First-principles data

Formula; Symmetry; System; Theory; Remark; Result
AlB2; P6/mmm; -1.2% strain applied along the [11-20] axis; r2SCAN; -; "D(E) averaged from about 0.2 eV below to about 0.2 eV above EF 0.116 states/eV per atom; energy difference ΔE with respect to the unstrained lattice 2.431 meV atom⁻¹; tension-positive uniaxial stress -7.590 GPa"
Cd2BiSbO6; R-3; -; r2SCAN; -; static dielectric constant 44
ordered In0.2Al0.8P; I-4; -; SevenNet-l3i5 (machine-learned potential); without LO-TO splitting; maximum zone-center phonon frequency (no LO-TO splitting) 400 cm-1
Mg2GaAl2; P2/m; -; r2SCAN; -; "D(E) averaged from about 0.2 eV below to about 0.2 eV above EF 0.363 states/eV per atom; directionally averaged bare plasma frequency 8.999 eV; orientation-averaged ρλ product 7.977 10⁻¹⁶ Ω m²"